DFT results

Formula; Symmetry; System; Theory; Remark; Result
Sr₅BiAs₂; I4/mcm, no. 140; neutral V_Sr center (4-fold site), 32-atom cell, from the pure elements; r²SCAN; -; E_form 1.47 eV
V2CAs2; R-3m; -; r²SCAN+rVV10; doubtful: it includes the strain energy of another functional's geometry; formation energy -0.43 eV atom⁻¹
SrPd₂Bi₂; P1̄, no. 2; neutral V_Sr center, 30-atom cell; GGA-PBEsol; -; DOS within ~0.4 eV of EF 0.496 states/eV per atom
CdHgTe2; I-42d; Ga substituting for Cd, 1 in 8; r²SCAN+rVV10; doubtful; substitution energy E_sub 0.75 eV